Crystal & Symmetry & Case & Theory & Remark & Result \\
\hline
copper iridium sulfide CuIrS$_{2}$ & C2/m, monoclinic & (001)-oriented surface, 12.2 Å film & SCAN+rVV10 & doubtful: it includes the strain energy of another functional's geometry & surface formation energy 1.02 J m-2 \\
lanthanum bismuth telluride La$_{2}$BiTe & I4$_{1}$/amd, tetragonal & (110)-oriented surface, 9.2 Å film & PET-MAD-S 1.6 (machine-learned potential) & - & surface formation energy 0.89 J m-2 \\
RuCu$_{8}$Al$_{3}$ intermetallic & P3m1, trigonal & neutral Al-site vacancy (VAl) (next to 13 Cu and 1 Ru), 48-atom cell & r²SCAN+SOC & - & DOS within ~0.4 eV of E$_{F}$ 0.336 states/eV per atom \\
Zr2CoS4 & Cm & (010) surface, 7.2 Å film & hybrid DFT (HSE06) & - & magnetic moment per atom 0.14 μ_B/atom \\
WVO4 & Pmn21 & (010) surface, 9.4 Å film & MVS & - & electron work function 5.56 eV \\
NbMo$_{3}$S$_{3}$Se$_{5}$ & Cm, monoclinic & Bi incorporated on the S sublattice (BiS) (next to 2 Mo and 1 Nb), 1 in 6 & MN15-L & doubtful: the average over energy may be far from the value at the Fermi level itself, and can even change the other way & DOS within ~0.4 eV of E$_{F}$ 0.249 states/eV per atom \\
tribarium silicate & I4/mcm, tetragonal & - & vdW-DF-cx & - & calculated largest gap near E$_{F}$ 3.504 eV; calculated energy separation between the highest filled and lowest empty states 3.504 eV \\
tin zinc antimonide SnZn$_{2}$Sb$_{2}$ & I4cm, tetragonal & (100)-oriented surface, 8.3 Å film & hybrid DFT (HSE06) & - & calculated energy band gap 0.00 eV \\
ZrHf2S & Cmcm & - & hybrid DFT (HSE06) & - & DOS within ~0.4 eV of E$_{F}$ 0.422 states/eV per atom; polycrystalline shear modulus in the Voigt-Reuss-Hill approximation 66.98 GPa; VRH Young's modulus 171.8 GPa; ν$_{VRH}$ 0.282; polycrystalline longitudinal sound velocity 4.588 km s⁻¹; aggregate shear-wave velocity V$_{S}$ 2.526 km s⁻¹ \\
FeRh$_{4}$ZnSn$_{2}$ intermetallic & P4/mmm, tetragonal & - & DFT-PBEsol & - & DOS within ~0.4 eV of E$_{F}$ 0.669 states/eV per atom; degree of spin polarisation around E$_{F}$ -56.17 %; maximum local spin moment 3.155 Bohr magnetons \\
magnesium cadmium sulfide MgCdS$_{2}$ & P3m1, trigonal & - & hybrid DFT (HSE06) & - & lattice parameter a 4.099 Å; cell parameter along the c axis 13.23 Å \\
hafnium zirconium platinum sulfide HfZrPtS$_{6}$ & P3m1, trigonal & - & r²SCAN+D3(BJ) & - & lattice parameter a 3.608 Å; cell parameter along the c axis 16.91 Å \\
Zr4InGeN2 & P-6m2 & - & DFT-PBEsol & - & DOS within ~0.4 eV of E$_{F}$ 0.431 states/eV per atom \\
ScRuNiZn intermetallic & F$\bar{4}$3m, cubic & (110)-oriented surface, 8.6 Å film & DFT (r2SCAN) & - & average nearest-neighbor distance 2.556 Å; film thickness measured between the outermost atomic centers 6.872 Å; closest atom–atom distance 2.523 Å \\
NbRhPtCu intermetallic & I$\bar{4}$m2, tetragonal & (100)-oriented surface, 5.9 Å film & DFT-PBEsol & - & calculated energy band gap 0.00 eV \\
Nb2Se3 & - & Ta substituting for Nb (site 1 of 2) in a sheet, 1 in 14 & OFR2 & - & DOS within ~0.4 eV of E$_{F}$ 0.405 states/eV per atom \\
V$_{5}$Mo intermetallic & C2/m, monoclinic & (010)-oriented surface, 8.5 Å film & DFT (r2SCAN) & - & DOS within ~0.2 eV of E$_{F}$ 1.262 states/eV per atom \\
LaCu$_{2}$GeSi & I4mm, tetragonal & Sb incorporated on the Si sublattice (SbSi), 1 in 5 & N12 & doubtful: it includes the strain energy of another functional's geometry & substitution energy 0.33 eV \\
NaPoSe$_{2}$ & I4$_{1}$/amd, tetragonal & (101)-oriented surface, 10.7 Å film & DFT (LDA) & - & DOS within ~0.2 eV of E$_{F}$ 0.180 states/eV per atom \\
Ti$_{5}$Sn intermetallic & Cmmm, orthorhombic & (100)-oriented surface, 4.0 Å film & DFT-PBEsol & - & electron work function 3.87 eV \\
La6IrCo & R-3 & (10-10) surface, 7.8 Å film & HISS & - & DOS within ~0.2 eV of E$_{F}$ 0.933 states/eV per atom \\
Mo$_{5}$S$_{6}$Se$_{4}$ & Cm, monoclinic & sheet, 2 layers & HSE06+D3(BJ) & - & IP 5.74 eV \\
Ti$_{4}$SiCN & Cmc2$_{1}$, orthorhombic & - & PBEsol+DMFT & - & long-time d-shell moment in the paramagnet (maximum over sites) 0.125 Bohr magnetons; maximum instantaneous local moment of a d shell 1.565 Bohr magnetons; quasiparticle mass enhancement 1.167 \\
Cd3S2Te & P3m1 & (11-20) surface, 10.7 Å film & DFT (r2SCAN) & - & EA 4.12 eV \\